formula  space group  case  functional  remark  result
K3Ta2NbO9  P4/mmm, tetragonal  neutral oxygen vacancy defect (site 2 of 4), cell size N_atoms = 30  DFT (r2SCAN)  doubtful: the moment doesn't fit the electron count, so bands are partly filled on this k-mesh  total magnetization of the cell 1.051 μ_B; maximum spin magnetic moment on a single atom 0.175 μ_B
lanthanum diantimonide  Cmce, orthorhombic  (110) slab, 9.0 Å thick  DFT (PBE)  -  mean nearest-neighbour distance 3.016 Å; film thickness measured between the outermost atomic centers 7.752 Å; shortest nearest-neighbor distance 2.873 Å
beta-GaAlO3  -  (100) slab, 5.9 Å thick  DFT (PBEsol)  -  ionization potential (IP) 7.2 eV
Ag6SnSb  Pmm2, orthorhombic  neutral silver vacancy defect (site 4 of 4), cell size N_atoms = 32  DFT (PBE)  -  average outward breathing displacement of the defect's nearest neighbours -0.042 Å; largest host-atom relaxation distance 0.091 Å
Ta4CoNi  I422, tetragonal  -  DFT (r2SCAN)  -  D(E) averaged from about 0.4 eV below to about 0.4 eV above EF 0.848 states/eV per atom
molybdenum mononitride  P6_3/mmc, hexagonal  neutral nitrogen vacancy defect, 32-site supercell, μ_N at the N-rich limit  PET-OMAD-S (machine-learned potential)  -  formation energy 1.6 eV
ZnCdTe2  P-4m2  -  DFT (PBEsol)  -  computed bandgap energy 0.8 eV
TaWMo  -  (100) slab, ca. 8 Å thick, in the ordered crystal's own setting  DFT (PBEsol)  -  work function 4.2 eV
ThPdSn  F-43m, cubic  (110) slab, 14.2 Å thick  TPSS  doubtful: it includes the strain energy of another functional's geometry  specific surface energy 1.4 J m-2
Ge2SbGaTe5  P3m1  -  DFT-LDA  -  D(E) averaged from about 0.4 eV below to about 0.4 eV above EF 0.357 states/eV per atom
In2Al3As5  Imm2, orthorhombic  -  vdW-DF2  -  heat of formation -0.5 eV atom⁻¹
cubic silver oxide  Pn-3m, cubic  (111) slab, 13.6 Å thick  PBE+D3(BJ)  -  CBM depth below vacuum 4.7 eV
Cd4Se3S  P-43m, cubic  -  PET-OMAD-S (machine-learned potential)  -  V/N 27 Å³ per atom
Zn2SSe  P3m1, trigonal  (11-20) slab, 7.8 Å thick  DFT (PBEsol)  -  CBM depth below vacuum 3.6 eV
antimony tribromide  C2/m, monoclinic  freestanding sheet, layer count 2  PBE+D3  -  CBM depth below vacuum 4.2 eV
MgZn4Te5  R3m, rhombohedral  (11-20) slab, 8.8 Å thick  DFT (PBE)  -  CBM depth below vacuum 3.5 eV